Computed values

Q: What does DFT-r2SCAN give for tetragonal MgCu2SiS4 (space group I-42m) (+2.25% biaxial strain parallel to (001), zero out-of-plane strain)?
A: The average nearest-neighbor distance is 2.250 angstrom, the minimum first-shell distance around Cu is 2.337 angstrom and the maximum first-shell bond length around copper is 2.337 angstrom.

Task: estimate the DFT-HSE06 result for Pd3Zn (space group Pm-3m) (+1.5% biaxial strain in the (001) plane, other dimensions held) (remark: without LO-TO splitting).
Answer: highest-frequency Γ mode without LO–TO splitting 204 cm-1